Computed values

non-crystalline In–Ga–Zn oxide with [In]:[Ga]:[Zn] = 3:1:2, Ga atom (bonded to 4 O at 1.82 to 1.88 Å) (the higher in coupling of 2 such), no defects, quench #2 / r²SCAN (remark: such values missed their lab check; a learned potential made the glass) / quadrupole coupling C_Q of ⁷¹Ga: 12.7 MHz / field-gradient asymmetry η: 0.67
electron-impact fragmentation of TaCl$_{3}$(OH) gas into the positive ion TaCl$_{3}$⁺ and the negative ion OH⁻ / PBE0-D3(BJ)//ωB97X-D3(BJ) (remark: not checked against measurements) / thermochemical threshold energy at 0 K: 10.79 eV